Simulation summary

* Hf3NiPt2GaAl2 (Amm2): r²SCAN principal EFG component Vzz at the Pt site 31.2 ×10²¹ V/m², EFG asymmetry parameter η at the Pt site 0.28
* SrPtAuGa2 (P4/nmm, no. 129): r²SCAN principal EFG component Vzz at the Au site 11.2 ×10²¹ V/m², EFG asymmetry parameter η at the Au site 0.00, magnitude of CQ(Au) 149 MHz, maximum gold nuclear quadrupole resonance (NQR) frequency 74.4 MHz
* InIrBr6 (C2, no. 5): r2SCAN+rVV10 principal EFG component Vzz at the Ir site -1.37 ×10²¹ V/m², EFG asymmetry parameter η at the Ir site 0.78
* TiAgAu2 (P4/mmm, no. 123): r²SCAN principal EFG component Vzz at the Au site -3.89 ×10²¹ V/m², EFG asymmetry parameter η at the Au site 0.00, magnitude of CQ(Au) 51.4 MHz, maximum gold nuclear quadrupole resonance (NQR) frequency 25.7 MHz